When Cl_O in monoclinic ZrO2 (charge +2, spin 1/2, on the O site with 3 Zr at a mean 2.09 Å, about C1 symmetry, nucleus: Zr with 7 O at 2.05 to 2.31 Å, 2.15 Å from the atom with the most spin) is calculated with HSE06 hybrid DFT (remark: this charge is never the stable one; the isotropic part is numerically unsure by about 3 MHz; the isotropic part lacks core polarization), the smallest-magnitude principal value of the ⁹¹Zr hyperfine tensor is 9.79 MHz, the ⁹¹Zr hyperfine interaction tensor eigenvalue of second-largest magnitude is 10.3 MHz and the ⁹¹Zr hyperfine interaction tensor eigenvalue of greatest magnitude is 11.8 MHz.

When C_O in ordered Hf0.5Zr0.5O2 (space group Pc) (polar orthorhombic phase, Hf and Zr in alternate (001) planes, charge +3, spin 1/2, on the O site with 2 Hf and 2 Zr at a mean 2.19 Å, about C1 symmetry, nucleus: Zr with 6 O at 2.06 to 2.19 Å and 1 C at 2.32 Å, 2.32 Å from the atom with the most spin) is calculated with HSE06 hybrid DFT (remark: the isotropic part is numerically unsure by about 3 MHz; the isotropic part lacks core polarization), the smallest-magnitude principal value of the ⁹¹Zr hyperfine tensor is -0.32 MHz, the ⁹¹Zr hyperfine interaction tensor eigenvalue of second-largest magnitude is 5.64 MHz and the ⁹¹Zr hyperfine interaction tensor eigenvalue of greatest magnitude is -14.8 MHz.